{"formula": "amorphous Al2O3 on β-Ga2O3(-201)", "case": "O atom (bonded to 3 Al at 1.77 to 1.83 Å; 3.6 Å from the defect's centre; 1.0 Å into the amorphous Al2O3 from the interface) at interstitial H (charge -1; 1.1 Å into the amorphous Al2O3 from the interface) in a stack", "xc": "PBEsol ΔSCF on HSE06 geometries", "remark": "atoms' shifts narrowly missed their lab check; one small model of the interface; the glass has partly ordered", "O 1s BE shift vs. the same atom without the defect [eV]": -0.21, "O 1s chemical shift due to initial-state effects, relative to the same atom in the defect-free system [eV]": -0.22, "O 1s chemical shift due to final-state effects, relative to the same atom in the defect-free system [eV]": 0.01}
{"formula": "amorphous In-Zn oxide (In:Zn = 1:5)", "case": "O atom (neighbours Zn at 1.96 Å (which has 4 O), Zn at 2.01 Å (5 O), Zn at 2.06 Å (5 O), In at 2.11 Å (4 O); 2.49 Å from the defect) at interstitial H (charge -1; as H on metal; nearest metals Zn at 1.7 Å, In at 1.9 Å, Zn at 2.7 Å, Zn at 2.8 Å and Zn at 3.0 Å)", "xc": "LAK ΔSCF on r2SCAN geometries", "remark": "not checked against measurements; a learned potential made the glass; usually not the lowest form at this charge; includes a lasting rearrangement of the glass; without the cell's charged background, about 0.2 eV higher per unit of positive charge", "O 1s chemical shift in binding energy, referenced to the average of all O sites in the defect-free film [eV]": -0.47}
{"formula": "monoclinic ZrO2", "sg": "P21/c", "case": "Ta on Zr's site next to a vacancy of O, charge +1, on the O site with 4 Zr at 2.15 to 2.27 Å, atom: O with 1 Ta at 1.94 Å and 2 Zr at 2.15 to 2.18 Å, 1.9 Å from the defect", "xc": "PBEsol ΔSCF on r2SCAN geometries", "remark": "such values missed their lab check", "O 1s binding energy shift with respect to the corresponding site in the pristine bulk [eV]": 0.58, "ΔEB(O 1s) relative to the perfect-crystal O site average [eV]": 0.36}
{"formula": "amorphous HfO2 capacitor with Ti3AlC(001) electrodes", "case": "O atom (bonded to 2 Hf at 1.91 to 1.99 Å with an angle of 122°; 2.2 Å from the defect's centre; 2.3 Å into the amorphous HfO2 from the electrode's outer plane) at a Ti vacancy (in the electrode's outer plane) in a stack", "xc": "LAK ΔSCF on r2SCAN geometries", "remark": "atoms' shifts narrowly missed their lab check; one small model of the interface; the stack's own moments are left out; the shift's zero is unsure by a few tenths of an eV", "O 1s core-level shift relative to the mean binding energy 3 to 5.5 Å from the metal in defect-free amorphous HfO2 [eV]": -0.54}
{"formula": "monoclinic HfO2(001)/amorphous SiO2 stack", "case": "O atom (bonded to 2 Si at 1.59 to 1.60 Å with an angle of 155°; 2.5 Å from the defect's centre; 2.1 Å into the amorphous SiO2 from the interface) at interstitial H (charge -1; 4.1 Å into the amorphous SiO2 from the interface) in a stack", "xc": "r2SCAN ΔSCF on HSE06 geometries", "remark": "atoms' shifts narrowly missed their lab check; one small model of the interface", "O 1s BE shift vs. the same atom without the defect [eV]": -0.51}
{"formula": "amorphous Al2O3 film on amorphous InGa3Zn2O8", "case": "O atom (bonded to 2 Al at 1.78 to 1.94 Å, 1 Zn at 1.99 Å and 1 Ga at 2.29 Å; 0.5 Å into the amorphous Al2O3 from the interface) in a stack", "xc": "HSE06 ΔSCF", "remark": "atoms' shifts narrowly missed their lab check; one small model of the interface", "oxygen 1s binding energy minus its average over the interior of the amorphous Al2O3 layer [eV]": 0.12}
{"formula": "amorphous SiO2 between W(110) electrodes with 1.8 more O per nm²", "case": "O atom (bonded to 1 Si at 1.66 Å and 3 W at 2.12 to 2.34 Å; 2.8 Å from the defect's centre; 1.5 Å outside the electrode's outer plane) at interstitial O (1.2 Å outside the electrode's outer plane) in a stack", "xc": "r2SCAN ΔSCF", "remark": "atoms' shifts narrowly missed their lab check; one small model of the interface; the stack has a lower, rebuilt form", "O 1s BE shift vs. the same atom without the defect [eV]": -0.13}
{"formula": "amorphous Ga-Zn oxide (Ga:Zn = 1:1)", "case": "O atom (of those within 4 Å) whose 1s level changes most at an O vacancy (charge +2)", "xc": "r2SCAN ΔSCF", "remark": "not checked against measurements; a learned potential made the glass; without the cell's charged background, about 0.2 eV higher per unit of positive charge; most sites include a lasting rearrangement of the glass", "O 1s ⟨ΔEb⟩ over 36 sites (zero at the mean O binding energy of the film without defects) [eV]": 0.43, "lowest O 1s core-level shift among 36 sites, relative to the mean O 1s binding energy of the defect-free film [eV]": -1.02, "highest O 1s core-level shift among 36 sites, relative to the mean O 1s binding energy of the defect-free film [eV]": 1.34, "ΔEB(O 1s) averaged over the 12 sites with a first coordination shell of 2 Ga and 1 Zn, measured from the mean O value in the film without defects [eV]": 0.39, "ΔEB(O 1s) averaged over the 3 sites with a first coordination shell of 2 Ga and 2 Zn, measured from the mean O value in the film without defects [eV]": 0.49, "O 1s core-level shift (CLS) averaged over the 5 sites with 3 Ga as bonded neighbours and referenced to the mean O binding energy in the defect-free film [eV]": 0.91}
{"formula": "amorphous InGaZnO_x (In/Ga/Zn molar ratio 2/1/3)", "case": "O atom (neighbours Zn at 2.00 Å (which has 4 O), In at 2.12 Å (5 O), In at 2.20 Å (4 O), Zn at 2.27 Å (5 O); 2.88 Å from the defect) at an O vacancy (charge 0; the missing O was bonded to 3 In and 1 Zn; nearest metals Zn at 1.9 Å, In at 1.9 Å, In at 2.1 Å, In at 2.3 Å and Ga at 3.3 Å)", "xc": "LAK ΔSCF on r2SCAN geometries", "remark": "not checked against measurements; a learned potential made the glass", "O 1s chemical shift in binding energy, referenced to the average of all O sites in the defect-free film [eV]": -0.76}
{"formula": "amorphous GaZnO_x (Ga/Zn = 1/5)", "case": "O atom (neighbours Zn at 1.92 Å (which has 4 O), Zn at 1.92 Å (3 O), Zn at 1.99 Å (4 O), Zn at 2.08 Å (4 O)), defect-free, quenched sample 5", "xc": "r2SCAN ΔSCF", "remark": "not checked against measurements; a learned potential made the glass", "O 1s chemical shift in binding energy, referenced to the average of all O sites in the defect-free film [eV]": -0.47}
{"formula": "bare β-Si3N4(10-10)", "case": "O atom (bonded to H and C, and to Si of the surface) of intact adsorbed EtOH, coverage 0.76 per nm²", "xc": "HSE06 ΔSCF on r2SCAN+rVV10 geometries", "remark": "not checked against measurements; a bond of the surface opens", "O 1s XPS binding-energy shift relative to O bonded to H and C in gaseous ethanol [eV]": 3.02}
{"formula": "hydroxyl-terminated hexagonal La2O3(0001) with a surface OH density of 10.0 nm⁻²", "case": "surface O atom (bonded to H and 2 La, and to Zr of the adsorbate; donating an H bond to O; 0.1 Å above the adsorbate-free surface's top heavy atom) beside the adsorbed product of the step O-H* + Zr(NEtMe)4 → O-Zr(NEtMe)3* + HNEtMe, coverage 0.83 per nm²", "xc": "r2SCAN ΔSCF on r2SCAN+rVV10 geometries", "remark": "its lab check passed, but had no case like this; one of several forms of this termination; the surface is metastable, as it has a lower form; the substrate's O line converged slowly; the product may have lower forms; a little less sure, as it converged slowly", "O 1s core-level shift with respect to the substrate line [eV]": 2.56, "screening component of the substrate-referenced oxygen 1s binding-energy shift [eV]": 1.16}
{"formula": "amorphous HfO2 film on amorphous InGaZnO4", "case": "O atom (bonded to 1 Ga at 1.79 Å, 1 Zn at 1.95 Å and 1 In at 2.23 Å; 2.7 Å from the defect's centre; 5.0 Å into the amorphous InGaZnO4 from the interface) at an O vacancy (charge +2; 6.3 Å into the amorphous InGaZnO4 from the interface) in a stack", "xc": "HSE06 ΔSCF", "remark": "atoms' shifts narrowly missed their lab check; one small model of the interface; includes a wider rearrangement of the stack; atoms move off their sites", "O 1s BE shift vs. the same atom without the defect [eV]": 0.21}
{"formula": "alpha-Al2O3", "sg": "R-3c", "case": "Zr_Al–Zr_Al pair, charge -2, atom: O with 2 Al at 1.72 to 1.81 Å and 2 Zr at 2.11 to 2.13 Å, 2.1 Å from the defect", "xc": "r2SCAN ΔSCF", "remark": "such values missed their lab check", "O 1s XPS chemical shift relative to the defect-free host [eV]": -2.08, "initial-state O 1s binding-energy shift with respect to the pristine crystal [eV]": -1.85, "final-state contribution to the O 1s core-level shift relative to the perfect crystal [eV]": -0.23}
{"formula": "amorphous Ga-Zn oxide (Ga:Zn = 2:1)", "case": "O atom (of a hydroxyl; neighbours Ga at 1.93 Å (which has 5 O), Zn at 2.08 Å (5 O), Zn at 2.16 Å (5 O); H at 0.973 Å; 0.97 Å from the defect) at interstitial H (charge +1; as a hydroxyl; nearest metals Zn at 2.4 Å, Ga at 2.4 Å, Ga at 2.5 Å, Zn at 2.6 Å and Ga at 2.7 Å)", "xc": "HSE06 ΔSCF on r2SCAN geometries", "remark": "a learned potential made the glass; without the cell's charged background, about 0.2 eV higher per unit of positive charge", "O 1s chemical shift in binding energy, referenced to the average of all O sites in the defect-free film [eV]": 1.31}
{"formula": "pristine In0.5Ga0.5As(110)", "case": "O atom (in O2; bonded to O, and to Ga of the surface) of reacted O3 (split into O2 (on As and Ga) and O (on As and Ga)), coverage 0.69 per nm²", "xc": "HSE06 ΔSCF on r2SCAN+rVV10 geometries", "remark": "not checked against measurements; the alloy is an ordered stand-in; other products may be lower; less sure, as electrons probably drifted into a level that the hole pulls down", "O 1s BE shift relative to gas-phase O3, O bonded to 2 O [eV]": -11.50}